Simulation summary

Crystal	Space group	Functional	Remark	Result
BaAl2TiO6	R-3	PBEsol	doubtful	directional harmonic mean hole mass ⟨1/mh*⟩⁻¹ 1.922 m₀
Sr3Ti2HfO9	No. 164	PBEsol	doubtful	directional harmonic mean hole mass ⟨1/mh*⟩⁻¹ 1.180 m₀
CaGa2S3Se	No. 1	r²SCAN	-	directional harmonic mean hole mass ⟨1/mh*⟩⁻¹ 1.065 m₀
ordered SrS0.8Se0.2	No. 12	PBEsol	-	directional harmonic mean hole mass ⟨1/mh*⟩⁻¹ 0.488 m₀; Hill shear modulus 33.36 GPa; Young's modulus (Voigt–Reuss–Hill average) 82.28 GPa; ν_VRH 0.233; longitudinal wave velocity of the polycrystalline aggregate 4.934 km/s
YAlCl6	No. 5	rVV10	doubtful	directional harmonic mean hole mass ⟨1/mh*⟩⁻¹ 1.592 m₀
NaLiZnTe2	No. 156	PBEsol	-	directional harmonic mean hole mass ⟨1/mh*⟩⁻¹ 0.362 m₀; Hill shear modulus 14.50 GPa; Young's modulus (Voigt–Reuss–Hill average) 37.02 GPa; C11 57.26 GPa; C12 21.97 GPa
Li3Nb2BiO9	No. 164	LAK	-	directional harmonic mean hole mass ⟨1/mh*⟩⁻¹ 1.714 m₀
BTeF	R3m	r2SCAN+D3(BJ)	doubtful	directional harmonic mean hole mass ⟨1/mh*⟩⁻¹ 0.256 m₀